a-InGaZnO4 model prepared by cooling at 270 K/ps, Ga atom (neighbours O at 1.82, 1.86 and 1.91 Å; H at 1.57 Å; nearest metal Ga at 3.12 Å; 1.57 Å from the defect) at an O vacancy holding one H (charge +1; as H on metal; the missing O was bonded to 1 In, 1 Ga and 2 Zn; nearest metals Ga at 1.9 Å, Zn at 2.4 Å, Zn at 2.5 Å, In at 2.8 Å and Ga at 3.3 Å) by r²SCAN ΔSCF (remark: not checked against measurements; a learned potential made the glass; without the cell's charged background, about 0.2 eV higher per unit of positive charge) => Ga 2p core-level shift (CLS) from the mean Ga binding energy in the pristine film 0.06 eV